Simulation summary

Task: estimate the r2SCAN meta-GGA result for monoclinic Ti4In9Hg in Pm, monoclinic (short dopant–dopant distance).
Answer: shortest Hg–Hg distance 3.012 Å